Computed values

Crystal  Space group  Case  Method  Remark  Conduction band minimum below the vacuum level [eV]
In$_{2}$AlPAs$_{2}$  I$\bar{4}$m2, no. 119  (100)-oriented surface, thickness t = 4.2 Å  PBEsol  -  3.68
Rb$_{2}$TeO$_{2}$F$_{4}$  C2/m, no. 12  (110)-oriented surface, thickness t = 10.4 Å  PBEsol  -  2.66
KZnP  P6$_{3}$/mmc, no. 194  (11$\bar{2}$0)-oriented surface, thickness t = 8.1 Å  HSE06  -  2.12
Cu2CdSiS2Te2  Fmm2  (110) surface, 5.8 Å film  HSEsol  -  4.64
BaAgSbSe$_{3}$  P2$_{1}$/m, no. 11  (010)-oriented surface, thickness t = 4.2 Å  optB88-vdW  -  3.01
Bi$_{3}$Te$_{2}$Se$_{2}$  C2/m, no. 12  (110)-oriented surface, thickness t = 8.3 Å  r2SCAN+D4  -  4.19
Sr$_{2}$NiO$_{3}$Cl  -  slab model of the (100) surface, roughly 8 Å in thickness, outermost Ni sites occupied by Co  HSE06  doubtful  4.76
LaMnSbO$_{6}$  P312, no. 149  (11$\bar{2}$0)-oriented surface, thickness t = 7.7 Å  vdW-DF-cx  -  4.64
Pb$_{3}$Sn$_{2}$Se$_{4}$Te  R3m, no. 160  (11$\bar{2}$0)-oriented surface, thickness t = 6.5 Å  LDA  -  4.26
ordered GaTe$_{0.25}$Se$_{0.25}$S$_{0.5}$  -  substitutional As impurity at the Se site (AsSe) in a sheet, 1 in every 4 substituted  AM05  doubtful  4.99
CaCuBi  F-43m  (110) surface, 7.0 Å film  HSE06  -  3.36
InGa4PSb4  R3m  (11-20) surface, 6.4 Å film  BLYP  -  4.03